Calculated properties

Compound & System & Theory & Remark & ²⁷Al Fermi contact coupling A_iso [MHz] & ²⁷Al anisotropic hyperfine constant b (A∥ = a + 2b) [MHz] \\
\hline
w-AlN & substitutional Mn impurity at the Al site (Mn_{Al}), charge +2, spin 1, about C3v symmetry, nucleus: Al with 4 N at 1.87 to 1.97 Å, 3.12 Å from the atom with the most spin, mean of 3 alike & r2SCAN on HSE06 geometries & the isotropic part lacks core polarization & 5.22 & 1.09 \\